First-principles data

[HSE06 on r2SCAN geometries] heavily doped CdTe (F-43m) with 6.25% substitution of Te by Sb ([Sb] = 9.0×10²⁰ cm⁻³), periodically arranged neutral impurities, cell dimensions from r2SCAN+rVV10 for the undoped crystal, no spin-orbit interaction (remark: not checked against measurements; the mass is rough, as the band is strongly mixed): band velocity at the Fermi surface normalized to the undoped band's (corrected for the dopant array's band folding) = 1.04
[G0W0@ωB97X-D3(BJ)//ωB97X-D3(BJ)] gaseous SbO, name: antimony monoxide (remark: not checked against measurements): IE of occupied level 1, numbered from the top with degenerate levels merged = 8.0 eV, IE of occupied level 2, numbered from the top with degenerate levels merged = 10.7 eV, IE of occupied level 3, numbered from the top with degenerate levels merged = 11.3 eV, IE of occupied level 4, numbered from the top with degenerate levels merged = 11.4 eV, IE of occupied level 5, numbered from the top with degenerate levels merged = 11.8 eV, IE of occupied level 6, numbered from the top with degenerate levels merged = 16.2 eV
[r2SCAN] amorphous In-Ga-Zn-O (In:Ga:Zn = 5:1:6), Zn atom (bonded to 4 O; 2.24 Å from the defect) at an O vacancy (charge +2; the missing O was bonded to 1 In and 3 Zn; nearest metals Zn at 2.2 Å, In at 2.3 Å, Zn at 2.3 Å, Zn at 2.9 Å and Zn at 3.7 Å) (remark: not checked against measurements; a learned potential made the glass; includes a lasting rearrangement of the glass; without the cell's charged background, about 0.2 eV higher per unit of positive charge; with the core hole its sign may differ): initial-state Zn 1s core-level binding energy shift relative to the Zn average in the defect-free film = -0.40 eV, Zn 1s binding energy shift in the initial-state approximation, relative to the same atom without the defect = -0.40 eV
[HSE06 ΔSCF on r2SCAN+rVV10 geometries] hydroxylated hexagonal La2O3(0001) with a surface OH concentration of 10.0 × 10¹⁴ cm⁻², surface O atom (bonded to 3 La; 1.0 Å below the adsorbate-free surface's top heavy atom) beside the adsorbed product of the step O-H* + ZnEt2 → O-ZnEt* + C2H6, adsorbed at a surface density of 0.83 × 10¹⁴ per cm² (remark: its lab check passed, but had no case like this; one of several forms of this termination; the surface is metastable, as it has a lower form; the product may have lower forms; a little less sure, as it converged slowly): O 1s core-level binding energy (CLBE, from the surface's pre-adsorption vacuum level, aligned to one measured peak) = 531.83 eV
[HSE06//r2SCAN+rVV10] clean Si0.5Ge0.5(100)-p(2×2) with asymmetric dimers after uptake of 4.9 Cl/nm², in-plane supercell area: 1.23 nm2 (remark: one random arrangement of the alloy; r2SCAN+rVV10 missed its lab check on level shifts): valence band maximum of the slab's upper half relative to vacuum = -6.28 eV, LUMO energy of the top half of the slab with respect to the vacuum level = -5.29 eV
[HSE06 at r2SCAN's lattice] 4H-silicon carbide [P63mc], substitutional boron impurity at the silicon site next to a substitutional chlorine impurity at the carbon site, 4H polytype, charge -1, C1 symmetry, atom: the defect's B, with 3 C as neighbours: Einstein wavenumber ν̃_E in the stiffest direction with the remaining atoms held fixed = 758 cm^-1
[optB86b-vdW on r2SCAN geometries] zirconium disilicide [Cmcm], Ni dissolved, chemical-potential range limited by precipitation of the pure elements or by vacancies forming spontaneously, without other compounds as competing phases (remark: not checked against measurements): equilibrium activation energy for diffusion by the interstitial mechanism, relative to its most stable site (Zr-rich limit) = 3.15 eV, equilibrium activation energy for diffusion by the interstitial mechanism, relative to its most stable site (Si-rich limit) = 3.02 eV
[optB88-vdW//rev-vdW-DF2] SiH3SiH2/Si-terminated NbSi2(10-12) with an Nb precoverage of 16.9 nm⁻², periodic surface cell of 1.53 square nanometres (remark: the same calculation in rev-vdW-DF2 missed its lab check on clean surfaces; the surface itself rearranges; the layer rearranges into a lower form than its reference; an adsorbed state may be short-lived; the layer is metastable): E_form using SiH4 gas and H2 gas as references = -2.77 eV
[RPBE//rev-vdW-DF2] reaction Ir(acac)(CO)2* → Ir(acac)(CO)* + CO* on Ir(211) precovered with 7.7 NH per nm², 1.82 nm² cell, acac: acetylacetonate (remark: it may split as it lands; the barrier may be far too high, as the path may not begin at the reactant's lowest pose; the surface itself rearranges; the layer rearranges into a higher form than its reference, and a lower one may exist; the reactant is unbound in this method, so this means little): activation barrier relative to the adsorbed reactant = 0.66 eV
[one-shot HSE06 on r2SCAN+rVV10 orbitals and geometries] polar o-phase (Pca21) ZrO2 (101) film with 8 layers of metal ions and vacuum on both sides, polar c axis, 1×2 supercell, 3 OH⁻ adsorbed on the positive surface and as many H⁺ on the negative surface per 74 Å² cell (remark: not checked against measurements; includes the effect of the field from its faces' net charge; the bare film is only metastable): E(products) − E(reactants) per pair of charges put on the faces when the bare slab takes up H2O = -2.190 eV
[HSE06 on r2SCAN geometries] amorphous In-Ga-Zn-O (In:Ga:Zn = 3:1:1), O atom (neighbours In at 2.11 Å (which has 5 O), In at 2.13 Å (6 O), In at 2.24 Å (5 O), In at 2.45 Å (7 O); 2.63 Å from the defect) at interstitial H (charge -1; as H on metal; nearest metals Zn at 1.6 Å, In at 2.0 Å, In at 2.7 Å, Ga at 3.1 Å and In at 3.4 Å) (remark: such values missed their lab check; a learned potential made the glass; usually not the lowest form at this charge): C_Q(¹⁷O) = 3.06 MHz, EFG tensor asymmetry = 0.67
[r2SCAN+rVV10] Sr/Si co-doped zinc-blende GaN (16.7% Sr and 16.7% Si, as fractions of cation sites), stress-free, Ga32Sr8Si8N48 SQS supercell, one configuration: effective number of nearest neighbors of Ga = 3.8, d_mean(Ga), bond length = 1.955 angstrom, effective number of nearest neighbors of Si = 3.8, d_mean(Si), bond length = 1.780 angstrom, effective number of nearest neighbors of Sr = 4.0, d_mean(Sr), bond length = 2.375 angstrom
[LAK on r2SCAN geometries] a-In-Zn-O (cation ratio In:Zn = 2:1), Zn atom (bonded to 4 O at 1.96 to 2.09 Å), defect-free, melt-quenched sample 6 (remark: such values missed their lab check; a learned potential made the glass; the sign means little, as η is near 1): C_Q(⁶⁷Zn) = -12.9 MHz
[optB88-vdW on rev-vdW-DF2 geometries] unpassivated (110) face of rutile-structured TiO2, ordered monolayer of the carboxylic acid C9H18O2 (R-COOH → RCOO* + H*, R = octyl, H* on a surface anion), 5.23 molecules per square nanometre, with 2 in the computational cell (remark: this kind of calculation missed its lab check; sensitive to the slab's thickness; such changes were mostly too negative; not every molecule is bonded to the surface; protons moved, so the layer isn't quite the equation's product): coating-induced vacuum level shift without band bending = -1.99 eV
[rev-vdW-DF2] Zn on one top-plane N site of the N-terminated ε-TaN(10-11) surface, off-site relaxation of Zn (remark: metastable, as the impurity lies lower away from the site): perpendicular height of zinc measured from the outermost atoms of the clean surface = 1.16 angstrom, displacement Δr of Zn from its nominal lattice site = 1.22 angstrom, nearest Zn–Ta separation = 2.66 angstrom, nearest Zn–N separation = 3.02 angstrom, Bader net atomic charge Q(Zn) = -0.24 e, max. host atom displacement = 0.12 angstrom
[HSE06 on r2SCAN geometries] a-In-Zn-O (cation ratio In:Zn = 1:5), O atom (bonded to 4 Zn; 3.61 Å from the defect) at an O vacancy holding one H (charge -1; as H on metal; the missing O was bonded to 4 Zn; nearest metals Zn at 1.7 Å, Zn at 1.8 Å, Zn at 1.9 Å, Zn at 2.1 Å and Zn at 3.2 Å) (remark: such values missed their lab check; a learned potential made the glass; it may ionize in a larger cell; metals trap two of the electrons, and in HSE06 such forms are almost never as stable as charge +1): C_Q(¹⁷O) = 1.34 MHz
[rev-vdW-DF2] the reaction Al(CH3)3F* + RuF4* → Al(CH3)2F* + Ru(CH3)F4* on Al/Ru-terminated RuAl(110) (remark: this method puts whole depositions too far uphill; a bond is so stretched that an adsorbate may be little more than its pieces): surface reaction energy ΔE, each adsorbate in its own cell = -0.60 eV
[LAK ΔSCF on r2SCAN geometries] Mo(110)/m-HfO2(010)/Mo(110) MIM structure with 5.6 added oxygen atoms per nm², O atom (bonded to 2 Hf at 2.00 to 2.07 Å and 1 Mo at 2.20 Å; 2.8 Å from the defect's centre; 2.0 Å into the monoclinic HfO2(010) from the electrode's outer plane) at Si on Mo's site (0.4 Å into the electrode from the electrode's outer plane) in a stack (remark: atoms' shifts narrowly missed their lab check; one small model of the interface; includes a wider rearrangement of the stack; the shift's zero is unsure by a few tenths of an eV): O 1s core-level binding-energy shift ΔE_B from the mean peak position 3 to 5.5 Å from the metal in monoclinic HfO2(010) with the defect absent = -1.06 eV
[RPBE//rev-vdW-DF2] W(CH3)6 adsorbed on Si-terminated tetragonal WSi2(112) precovered with 6.4 Cl per nm², 1.24 nm² cell (remark: the same calculation in rev-vdW-DF2 missed its lab check on clean surfaces; the surface itself rearranges; an adsorbed state may be short-lived; only a state on top of the layer, and a chemisorbed one may have been missed; the layer has a lower arrangement that the search missed; may include a further rebuilding of the surface): surface binding energy of the adsorbate, E_b (negative if bound) = 0.28 eV
[optB88-vdW on rev-vdW-DF2 geometries] bare tetragonal SrTiO3(001), TiO2-ended, ordered monolayer of the sulfonic acid C6H6O3S (R-SO3H → RSO3* + H*, R = phenyl, H* on a surface anion) (remark: not checked against measurements; a small difference, which magnifies errors): differential reaction energy per molecule from 2.20 to 3.30 molecules/nm² (negative = favorable) = -3.2 eV, differential reaction energy per molecule from 3.30 to 4.95 molecules/nm² (negative = favorable) = -1.0 eV
[r2SCAN] amorphous In-Ga-Zn-O (In:Ga:Zn = 2:3:1), O atom (bonded to 2 In and 1 Ga; 3.65 Å from the defect) at interstitial H (charge -1; as a hydroxyl; nearest metals Zn at 2.2 Å, In at 2.4 Å, In at 2.6 Å, In at 2.8 Å and Ga at 3.3 Å) (remark: such values missed their lab check; a learned potential made the glass; metals trap two of the electrons, and in HSE06 such forms are almost never as stable as charge +1): C_Q(¹⁷O) = 5.72 MHz, EFG tensor asymmetry = 0.69
[G0W0@ωB97X-D3(BJ)//ωB97X-D3(BJ)] gaseous Ru(allyl)2(CO)2, name: bis(allyl)dicarbonylruthenium (remark: not checked against measurements): IE of occupied level 7, numbered from the top with degenerate levels merged = 11.5 eV, IE of occupied level 8, numbered from the top with degenerate levels merged = 13.4 eV, IE of occupied level 9, numbered from the top with degenerate levels merged = 14.7 eV, IE of occupied level 10, numbered from the top with degenerate levels merged = 15.3 eV, IE of occupied level 11, numbered from the top with degenerate levels merged = 15.7 eV, IE of occupied level 12, numbered from the top with degenerate levels merged = 16.1 eV
[r2SCAN-D4//ωB97X-D3(BJ)] the gas-phase ion-pair formation e⁻ + Se(OiPr)2 → Se(OiPr)⁻ + OiPr⁺ (rearranged) + e⁻ (remark: not checked against measurements): thermochemical onset at 0 K = 6.26 eV
[HSE06] InGaZnO4 [P2/m], Ga on Zn's site next to Li on Zn's site, Ga and Zn ordered in rows, charge +1, spin 1/2, about C1 symmetry, nucleus: O with 1 Ga at 1.92 Å, 1 Li at 2.01 Å and 1 Zn at 2.04 Å, with the most spin: atomic p spin population ρ_p (PAW sphere) = 0.678 electrons
[rev-vdW-DF2 with HSE06 band edges] InAl7N8 [Cm], interstitial Pt, an ordered alloy, with the pure elements as reservoirs (remark: a lower state may be missing; not checked against measurements): midgap formation energy = 5.79 eV, energetically most favorable charge state, Fermi level halfway between VBM and CBM = 0.00 e
[HSE06] Si_Ga substituent at a Ga dangling-bond site with three N back-bonds near the SiO2/polar-Al0.25Ga0.75N interfaces, in Al0.25Ga0.75N, 0.5 Å from the metal-polar Al0.25Ga0.75N(0001)/SiO2 interface (no. 1) (remark: one site in one model): spin-only total magnetic moment of the supercell, charge state +1 = 1 Bohr magnetons, closest-neighbor bond length of the Si atom, to N, charge state +1 = 1.796 angstrom, IAO charge of the Si atom, charge state +1 = 1.12 e, highest Hirshfeld atomic spin density, on Si, q = +1 = 0.58 Bohr magnetons
[r2SCAN on HSE06 geometries] diamond cubic silicon [Fd-3m], gold at a substitutional site next to antimony at a substitutional site, charge -1, spin 1/2, about Cs symmetry, nucleus: Si with 3 Si at 2.32 to 2.37 Å and 1 Au at 2.37 Å, 2.37 Å from the atom with the most spin, mean of 2 alike (remark: the isotropic part lacks core polarization): Fermi-contact hyperfine coupling a for silicon-29 = -103 MHz, A_dip(²⁹Si) (A∥ = A_iso + 2A_dip) = -21.0 MHz
[detailed balance with unit sticking on optB88-vdW//rev-vdW-DF2] MeCpH adsorbed on Si-terminated HfSi(210) (axes b < c < a), MeCpH: 1-methylcyclopentadiene (remark: the same calculation in rev-vdW-DF2 missed its lab check on binding energies): lg(k_des/s⁻¹) at T = 200 °C = 5.7, lg(k_des/s⁻¹) at T = 300 °C = 7.9, lg(k_des/s⁻¹) at T = 400 °C = 9.4
[HSE06] Ge on Hf's site near the interface of monoclinic HfO2(001) on amorphous SiO2, d = 0.5 Å from interface 2 into the monoclinic HfO2 layer, site with 7 O nearest neighbours (remark: one site in one model; a metastable level; this method missed its lab check; includes rebonding): vertical level above the valence band of monoclinic HfO2, charge -1 to -2 = 5.83 eV, reorganization energy in the final charge state, q = -1 → -2 = 2.06 eV, vertical level above the valence band of monoclinic HfO2, charge -2 to -1 = 1.58 eV, reorganization energy in the final charge state, q = -2 → -1 = 2.18 eV, configuration coordinate displacement ΔQ for the -1/-2 transition = 8.4 amu^½ Å
[r2SCAN+rVV10 on rev-vdW-DF2 geometries] pristine RuO2(110), ordered monolayer of the thiol C8H18S (R-SH → RS* + H*, R = octyl, H* on a surface anion), 5.1 molecules per square nanometre, with 2 in the computational cell (remark: this kind of calculation missed its lab check; r2SCAN+rVV10's magnetism here may be an artefact; such changes were mostly too negative; a packing that reacted further is lower, so the layer may not last; without spin, though the layer may be magnetic): coating-induced work function change = -2.15 eV
[HSE06 on r2SCAN geometries] amorphous In-Ga-Zn-O (In:Ga:Zn = 1:3:6), In atom (bonded to 6 O; 3.61 Å from the defect) at an O vacancy (charge +2; the missing O was bonded to 1 Ga and 3 Zn; nearest metals Zn at 1.7 Å, Ga at 2.3 Å, Ga at 2.6 Å, Zn at 2.8 Å and Zn at 2.8 Å) (remark: such values missed their lab check, which had only other elements; a learned potential made the glass; includes a lasting rearrangement of the glass): indium-115 quadrupolar coupling C_Q = 247 MHz
[rev-vdW-DF2 on r2SCAN+rVV10 geometries] one CO2 molecule on free-standing monolayer h-BN with a triangular 16-atom hole (ten B and six N) whose 12 rim atoms are replaced by O, the two faces of the relaxed defect are inequivalent, one labelled upper (remark: r2SCAN+rVV10 missed its lab check on the few such cases measured): adsorption energy (in its physisorption well on the way in from above, negative if bound) = -0.239 eV